We ran r²SCAN on Ti2MoN3 (No. 164) and found that its V/N is 9.7 Å3/atom.
We ran G0W0 from r2SCAN (with r2SCAN's spin-orbit coupling added) on K2PbSnI2Cl4 (No. 14) and found that its smallest direct bandgap in single-shot GW (G₀W₀) with spin–orbit effects is 2.73 eV and its computed offset of the smallest direct gap above the band gap in G0W0 with SOC is 0.00 eV.
When La2Pd5Si2 (No. 123) is calculated with r²SCAN, the E_f is -0.91 eV/atom.
When InAlBr4 (Pnna) is calculated with r²SCAN, the V/N is 34.8 Å3/atom.